DFT results

compound & case & method & remark & E_B(Hf 4f7/2) (adsorbate-free surface E_vac = 0, calibrated to one experimental line) [eV] \\
\hline
clean m-HfO₂(001) & surface Hf atom (bonded to 6 O and H; 1.2 Å below the adsorbate-free surface's top heavy atom) beside intact adsorbed SiH4, coverage 0.95 per nm² & PBEsol ΔSCF on r2SCAN+rVV10 geometries & its lab check passed, but had no case like this; the surface is metastable, as it has a lower form; its calibration, in a metal, may not carry over; at best metastable, as a reacted form is lower; a bond of the surface opens; less sure for a transition metal in a compound & 21.83 \\